Simulation summary

monoclinic Pb₉Si₇ in Cm, monoclinic, keeping the Sn₉Si₇ lattice / GGA-PBEsol / mean density of states in a window of roughly ±0.4 eV centred on EF 0.472 states/eV per atom